DFT results

Within r2SCAN, Ba2Y2S5 (P21/m) is found to have an atomic volume of 27.4 Å3/atom.
Within r2SCAN+rVV10, VSbF<sub>8</sub> (Imm2, #44) is found to have an atomic volume of 11.2 Å3/atom.
Within r2SCAN+rVV10, defect chalcopyrite Al<sub>2</sub>ZnTe<sub>4</sub> is found to have an atomic volume of 30.4 Å3/atom.
Within HSE06+D3, (C4H4N2)(As4O6)2 (C2/m) is found to have an atomic volume of 15.3 Å3/atom.